According to r²SCAN-D4/SMD//B3LYP-D4, B-O bond cleavage in B(OH)2-OSi(OH)3 (a borosilicate glass cluster model) by F⁻ in aqueous solution (associative pathway, 6 additional explicit waters, etchant concentration 1 mol/L) (remark: this method missed its lab check; the change with temperature is unreliable) has a log₁₀(k_TST/s⁻¹) per bond (80 °C, [etchant] = 1 M) of 5.4.
According to PBE0-D3(BJ)/SMD//B3LYP-D4, aqueous acid attack by H3O⁺ on cluster-modeled Ga2O3 (Ga(OH)F(H2O)-OGa(OH)2(H2O)) with hydrolytic Ga-O bond rupture (hydrolytic pathway, 1 M etchant, 3 added explicit waters) (remark: this method missed its lab check; the change with temperature is unreliable; the metal has fewer neighbors than in many solids, so may react far more easily than its film; the metal may hold too few waters; ωB97M-V's barriers on metals are below measured ones; forms with a further bridge, which can be much lower, were left out) has a log₁₀(k_TST/s⁻¹) per bond (80 °C, [etchant] = 1 M) of 5.8 and a log₁₀(k_TST/s⁻¹) per bond (160 °C, [etchant] = 1 M) of 6.5.
According to LC-ωPBE-D3(BJ)/SMD//B3LYP-D4, B–O hydrolysis assisted by H3PO4(aq) in borosilicate glass modeled as the B(OH)F–OSi(OH)3 cluster (associative pathway, 3 additional explicit waters, etchant concentration 1 mol/L) (remark: this method missed its lab check; the change with temperature is unreliable; rough, as its top isn't a saddle) has a log₁₀(k_TST/s⁻¹) per bond (80 °C, [etchant] = 1 M) of 4.9 and a log₁₀(k_TST/s⁻¹) per bond (160 °C, [etchant] = 1 M) of 4.5.
At the PBE0-D3(BJ)/SMD//B3LYP-D4 level, HF-mediated aqueous cleavage of the Hf-O bond, doped/mixed HfO2 cluster model Hf(OH)3-OZr(OH)3 (3 additional explicit H₂O, etchant at 1 mol L⁻¹, path starting with binding of the new group at the metal center) (remark: this method missed its lab check; the change with temperature is unreliable; the metal has fewer neighbors than in many solids, so may react far more easily than its film; the metal may hold too few waters; ωB97M-V's barriers on metals are below measured ones; forms with a further bridge, which can be much lower, were left out) shows a log₁₀(k_TST/s⁻¹) per bond (80 °C, [etchant] = 1 M) of 6.1.